[HSE06 on r2SCAN geometries] low-density a-InGaZnO4 (ρ = 4.75 g/cm³), O atom (bonded to 2 In, 1 Ga and 1 Zn; 3.26 Å from the defect) at an O vacancy (charge +2; the missing O was bonded to 1 In, 1 Ga and 1 Zn; nearest metals Zn at 2.0 Å, In at 2.3 Å, Ga at 2.9 Å, Zn at 3.2 Å and Ga at 3.3 Å) (remark: such values missed their lab check; a learned potential made the glass; the sign means little, as η is near 1): ¹⁷O quadrupolar coupling constant C_Q = 1.60 MHz